formula & theory & remark & ΔE_rxn (species adsorbed separately) [eV] \\
\hline
the reaction CH2CCH* → CH2CC* + H* on Mo(111) & rev-vdW-DF2 & not checked against measurements & -0.34 \\
the reaction CHCHCHCHCCHC* → CCHCHCHCCHC* + H* on Ru(10-11) & RPBE//rev-vdW-DF2 & not checked against measurements & -0.68 \\